Computed values

Compound	Case	Method	Remark	Initial-state part of the Al 2p shift (relative to the same atom without the defect) [eV]	Final-state (screening) part of the Al 2p shift (relative to the same atom without the defect) [eV]
orthorhombic Hf$_{0.5}$Zr$_{0.5}$O$_{2}$(100) film on an amorphous Al$_{2}$O$_{3}$ substrate	Al atom (bonded to 5 O at 1.79 to 1.90 Å; 2.3 Å from the defect's centre; 0.8 Å into the amorphous Al2O3 from the interface) at an O vacancy (charge -1; spin moment 1 μB; at the interface) in a stack	PBEsol ΔSCF on HSE06 geometries	atoms' shifts narrowly missed their lab check; one small model of the interface; the alloy is an ordered stand-in; the frozen core made Al's shifts 12% off in test molecules	-0.08	-0.16